Calculated properties

An atomically thin sheet of MnSeTe (180°-twisted bilayer, Se-on-Se stacking) was studied in HSE03, where its density of electronic states g(E) within roughly 0.2 eV on either side of the Fermi level equals 0.318 states/eV per atom, its electron spin polarization in an energy window around E_F equals 74.54 % and its maximum local spin moment equals 3.900 μB. An atomically thin sheet of NiTe (nickel(II) telluride) (bilayer, parallel stacking, Te over Ni) was studied in LDA, where its density of electronic states g(E) within roughly 0.2 eV on either side of the Fermi level equals 0.801 states/eV per atom. Within r2SCAN, a sheet of Mn2Ga2Se5 (two layers, turned 180°, Se over a deeper Se) is found to have a density of electronic states g(E) within roughly 0.2 eV on either side of the Fermi level of 0.055 states/eV per atom and a maximum local spin moment of 4.526 μB. Within HSE06+D3(BJ), a sheet of HfBiTe (two layers, parallel, Te over Te) is found to have a density of electronic states g(E) within roughly 0.2 eV on either side of the Fermi level of 0.342 states/eV per atom. An atomically thin sheet of Ni2SnTe2 (bilayer, 180° twist, Te on top of Ni) was studied in r2SCAN+rVV10, where its density of electronic states g(E) within roughly 0.2 eV on either side of the Fermi level equals 0.536 states/eV per atom. Within r2SCAN+D3(BJ), a sheet of Ti2PSe2 (two layers, turned 180°, Se over P) is found to have a density of electronic states g(E) within roughly 0.2 eV on either side of the Fermi level of 0.387 states/eV per atom and an interlayer binding energy of the bilayer of 0.472 J m⁻². Within r2SCAN+D3(BJ), an atomically thin sheet of AsNi2Se2 (bilayer, parallel stacking, Se over As) is found to have a density of electronic states g(E) within roughly 0.2 eV on either side of the Fermi level of 0.469 states/eV per atom and an interlayer binding energy of the bilayer of 0.517 J m⁻².